Computed values

Ni2PtPd (P4/mmm)
functional: PBE
magnetic moment per atom: 0.55 μB/atom

Mg$_{4}$VN$_{4}$ (No. 215), (001) plane strained biaxially by -2.4%
functional: LDA
magnetic moment per atom: 0.11 μB/atom

FePtNi$_{6}$ (No. 123), (110) plane strained biaxially by -1%
functional: PBEsol
magnetic moment per atom: 0.85 μB/atom

YFe4Si2 (Pmn21)
functional: PBE
magnetic moment per atom: 0.00 μB/atom